Computed values

With BEEF-vdW, we obtain for an isolated sheet of SSe7Sn3Ta (Pm) (1L) a work function Φ of 5.59 eV.

Calculations on a (110) slab of Ir8V (I4/mmm) (film thickness 11.4 Å) with optB88-vdW yield a work function Φ of 5.66 eV.

With PBEsol, we obtain for the (110) surface of VB (I41/amd) (4.2 Å film) a work function Φ of 4.72 eV.

With LDA, we obtain for the (111) surface of Sc6Ga2N (Fm-3m) (20.1 Å film) a work function Φ of 3.96 eV.